Computed values

Within r2SCAN+rVV10, Cs1 In2 Se6 Y3 (space group P-1) is found to have a hydrogenic acceptor binding energy of 79.6 meV, an orbit radius of an acceptor-bound hole in the hydrogenic model of 6.7 Å and an ε<sub>static</sub> (point-charge screening) of 13.7. Within r²SCAN, Ba8 O24 Ru7 (space group R-3m) is found to have a calculated density of 6.80 g/cm³, a formation energy with respect to competing phases of -3 meV per atom and an atomisation energy per atom of 5.36 eV/atom. Be2 Si1 Ta3 (space group Fd-3m) was studied in r²SCAN, where its net magnetization equals 0.00 μB/atom. Within r²SCAN, N4 Th1 Zr2 (space group Pnma) is found to have a net magnetization of 0.00 μB/atom. Mo2 N10 Rb1 Ta7 (space group P-6m2) was studied in r2SCAN+rVV10, where its shear modulus μ equals 190 GPa and its E equals 471 GPa. Within r²SCAN, the (10-10) surface of BaSi2O5 (space group P3121) is found to have an ionization potential of 6.03 eV. Within r2SCAN+U, spinel MnFe<sub>2</sub>O<sub>4</sub> (space group Fd-3m) is found to have a mean specific surface energy of the Wulff polyhedron of 1.39 J/m^2, a flatness of the minimum-surface-energy crystal shape of 1, an elongation of the equilibrium morphology of 1 and a formation energy ΔE<sub>f</sub> for a 5 nm crystallite of -1.704 eV/atom. Within HSE, O4 Pa1 Sm1 (space group R-3m) (remark: 4f levels left out) is found to have a calculated min. direct gap of 5.07 eV.